First-principles data

transition-state theory on rev-vdW-DF2//r2SCAN+rVV10 (no better than guessing on published processes) predicts that the initial uptake of RuO4 after the inhibitor pyridine (100 Pa; a layer with a one-molecule gap in each cell wherever it stays) on bare TiN(100) vs. amorphous SiO2 (4.1 OH nm⁻²) (precursor gas at 10 Pa) (remark: this method missed its lab check on sticking probabilities; first steps on ideal surfaces, not a film's selectivity; one patch of a glass that a learned potential made; the limits are for a further step that takes 1 s or no time; the slab has a lower form; this approach missed its lab check on selectivity; uptake on TiN(100) may be too high) has a lower limit of log10(uptake rate on TiN(100) / uptake rate on SiO2) at 150 °C of 12.2, a lower limit of log10(uptake rate on TiN(100) / uptake rate on SiO2) at 250 °C of 10.7, a lower limit of log10(uptake rate on TiN(100) / uptake rate on SiO2) at 350 °C of 9.6, an upper end of the estimated range of log10 of the TiN(100)-to-SiO2 uptake rate ratio at 150 °C of 24.7, an upper end of the estimated range of log10 of the TiN(100)-to-SiO2 uptake rate ratio at 250 °C of 23.1 and an upper end of the estimated range of log10 of the TiN(100)-to-SiO2 uptake rate ratio at 350 °C of 21.9.